Calculated properties

HSE06-D3//r²SCAN+rVV10 run on B2H6 over fluorinated m-HfO2(001) (7.6 F_br per nm²), coverage 0.95 per nm², reacted: 1 of its B on 1 O, 1 of its B on 1 Hf, 1 of its H on 1 Hf, rearranged, and in the adsorbate 1 B-H bond opened (remark: not checked against measurements; one of several forms of this termination; the surface is metastable, as it has a lower form; other products may be lower) finished: reactive adsorption energy from the gas (negative if exothermic) = -0.93 eV
r²SCAN+rVV10 run on NF3 adsorbed on hydroxylated bixbyite Y2O3(111) with 3.1 × 10¹⁴ bridging OH per cm², coverage 0.52 per nm², reacted: split into NO (with O from the surface, on O and Y) and 3 × F (on Y), 3 F-N bonds opened (remark: not checked against measurements; other products may be lower) finished: reactive adsorption energy from the gas (negative if exothermic) = -6.78 eV
rev-vdW-DF2//r²SCAN+rVV10 run on acetic acid adsorbed on Si(100)-(2×1), with one F on each dimer atom, coverage 0.85 per nm², reacted: 1 of its O on 1 Si, 1 of its C on 1 Si, inserted into a surface bond, and in the surface 1 Si-Si bond opened (remark: not checked against measurements; other products may be lower) finished: reactive adsorption energy from the gas (negative if exothermic) = -1.24 eV
r²SCAN+rVV10 run on SnCl4 adsorbed on Ru(0001)-(2×2)-O with 0.25 ML O in hcp hollows, coverage 0.99 per nm², reacted: split into SnCl3 (on O and Ru) and Cl (on Ru), 1 Sn-Cl bond opened (remark: not checked against measurements) finished: reactive adsorption energy from the gas (negative if exothermic) = -3.99 eV
ωB97M-V//r²SCAN+rVV10 run on HfI4 adsorbate on a bare α-Al2O3(0001) slab, coverage 0.73 per nm², reacted: split into HfI3 (on Al and O) and I (on Al), 1 Hf-I bond opened (remark: not checked against measurements; other products may be lower) finished: reactive adsorption energy from the gas (negative if exothermic) = -5.42 eV
ωB97M-V//r²SCAN+rVV10 run on O3 adsorbed on GaN(0001), with NH2 on three in four of the top Ga atoms and NH3 on the rest, coverage 0.95 per nm², reacted: split into O (on N) and O2 (unbound), 1 O-O bond opened (remark: not checked against measurements; the slab has an unscreened polarization field; other products may be lower) finished: reactive adsorption energy from the gas (negative if exothermic) = -2.08 eV
ωB97M-V//r²SCAN+rVV10 run on BCl3 on am-SiO2 with a surface Si-CH3 concentration of 4.1×10¹⁴ cm⁻², coverage 0.69 per nm², reacted: split into BCH3Cl2 (with CH3 from the surface, unbound) and Cl (on Si), 1 B-Cl bond opened (remark: not checked against measurements; one small patch, and a learned potential made the glass; other products may be lower) finished: reactive adsorption energy from the gas (negative if exothermic) = -0.78 eV
HSE06-D3//r²SCAN+rVV10 run on NF3/Ge(100)-(2×1)-Cl (one Cl bonded to each dimer atom), coverage 0.78 per nm², reacted: split into NF2 (on Ge) and F (on Ge), 1 F-N bond opened (remark: not checked against measurements; other products may be lower) finished: reactive adsorption energy from the gas (negative if exothermic) = -1.00 eV
rev-vdW-DF2 run on H2O2 adsorbed on bare TiN(100), coverage 0.86 per nm², reacted: split into 2 × OH (on Ti), 1 O-O bond opened (remark: the same calculation in r2SCAN+rVV10 missed its lab check; other products may be lower) finished: reactive adsorption energy from the gas (negative if exothermic) = -5.48 eV
HSE06-D3//r²SCAN+rVV10 run on AlMe3 adsorbed on Si0.5Ge0.5(100), with OH on each dimer's Si and H on its Ge, on alternate sides of the row, coverage 0.82 per nm², reacted: split into AlC2H7O (with OH from the surface, unbound) and CH3 (on Si), 1 Al-C bond opened (remark: not checked against measurements; one random arrangement of the alloy; counts from the monomer, though the vapour can be largely dimers; other products may be lower) finished: reactive adsorption energy from the gas (negative if exothermic) = -1.78 eV
HSE06-D3//r²SCAN+rVV10 run on SiCl4 adsorbed at the bare (10-10) face of β-Si3N4, coverage 0.76 per nm², reacted: split into SiCl2 (on N) and 2 × Cl (on Si), 2 Si-Cl bonds opened (remark: not checked against measurements; other products may be lower) finished: reactive adsorption energy from the gas (negative if exothermic) = -6.99 eV
vdW-DF2 run on SiH2Cl2 on Ir(111) with one fcc-hollow O per four surface Ir atoms in a (2×2) arrangement, coverage 0.98 per nm², reacted: split into SiHCl (on Ir and O), OH (with O from the surface, unbound) and Cl (on Ir), 1 Si-H and 1 Si-Cl bonds opened (remark: not checked against measurements; other products may be lower) finished: reactive adsorption energy from the gas (negative if exothermic) = -2.08 eV
HSE06-D3//r²SCAN+rVV10 run on adsorption structure of SiCl4 on bare, non-hydroxylated m-ZrO2(001), coverage 0.93 per nm², reacted: split into SiCl3 (on O and Zr) and Cl (on Zr), 1 Si-Cl bond opened (remark: not checked against measurements; the surface is metastable, as it has a lower form; other products may be lower) finished: reactive adsorption energy from the gas (negative if exothermic) = -3.85 eV
rev-vdW-DF2 run on N2O over Mo(110) half covered by a (2×1) O adlayer in threefold hollows, coverage 0.89 per nm², reacted: split into N2 (on Mo) and O (on Mo), 1 N-O bond opened (remark: not checked against measurements; other products may be lower) finished: reactive adsorption energy from the gas (negative if exothermic) = -4.30 eV
vdW-DF2 run on N2O(ads) on clean Pt(111), coverage 0.94 per nm², reacted: split into N2 (on Pt) and O (on Pt), 1 N-O bond opened (remark: the same calculation in r2SCAN+rVV10 missed its lab check; other products may be lower) finished: reactive adsorption energy from the gas (negative if exothermic) = -1.66 eV
vdW-DF2 run on CoCp2 adsorbed on bare RuAl(110), coverage 1.00 per nm², reacted: split into CoC10H8 (on Ru) and 2 × H (on Ru), 2 C-H bonds opened (remark: the same calculation in r2SCAN+rVV10 missed its lab check; other products may be lower) finished: reactive adsorption energy from the gas (negative if exothermic) = -1.25 eV